DFT results

Calculations on NbMoO5(OH) (P1) with DFT (r2SCAN) yield a magnetic moment of 0.00 μB per atom.